First-principles data

At the DFT (PBEsol) level, silver aluminium diselenide [#115] (+3% biaxial (001) strain at constant perpendicular cell length) shows a median energy of optical transitions of 4.527 eV, a strain energy of 15.68 meV/atom and a half-trace of the in-plane stress tensor (compression negative) of 3.404 GPa. At the MS2 level, YGaN2 [#164] shows a median energy of optical transitions of 4.744 eV. At the DFT (r2SCAN) level, LiNbCoAl [F-43m] shows a median energy of optical transitions of 2.327 eV. At the DFT (r2SCAN) level, Sr2Ca2Bi2Se [#139] (pressurized to 1 GPa) shows a median energy of optical transitions of 3.180 eV.